formula; system; functional; remark; core-level Ge 3d5/2 binding energy (from the vacuum level of the adsorbate-free surface, calibrated to one measured line) [eV]; core-level Ge 3d5/2 binding-energy shift (relative to the substrate's own line) [eV]
bare (100)-oriented germanium surface with asymmetric dimers in a primitive (2×2) pattern; "surface Ge atom (bonded to 3 Ge, and to Zr of the adsorbate; 0.3 Å below the adsorbate-free surface's top heavy atom) beside intact adsorbed ZrCl4, coverage = 0.78/nm2"; HSE06 ΔSCF on r2SCAN+rVV10 geometries; "its lab check passed, but had no case like this; a 3p hole stands in for the 3d one"; 33.57; -0.25